Computed values

With HSE06, we obtain for O-site N near the a-HfO$_{2}$/a-InGaZn$_{4}$O$_{7}$ interface (a-HfO$_{2}$ side, 1.7 Å from interface 2, site with 3 Hf nearest neighbors) (remark: one site in one model; a metastable level; includes a wider rearrangement of the stack; not converged with the cell's size; this method missed its lab check; includes rebonding) a charge transition level above the a-InGaZn$_{4}$O$_{7}$ VBM for +4 → +5, at the fixed geometry of the initial charge state of 0.57 eV, a structural relaxation energy after vertical charging, q = +4 to q = +5 of 1.71 eV and a 1D configuration coordinate offset ΔQ, charge states +5/+4 of 6.9 amu^½ Å.